DFT results

| compound | symmetry | theory | result |
|---|---|---|---|
| IrTe6I3 | R-3c | r2SCAN+D4 | density 6.35 g/cm³; E_hull (compound itself excluded from the hull) -21 meV per atom |
| Li2HfP2 | P-3m1 | r2SCAN | density 5.04 g/cm³; cohesive energy per atom 4.33 eV atom⁻¹; electronic DOS g(EF) 0.02 per eV per atom |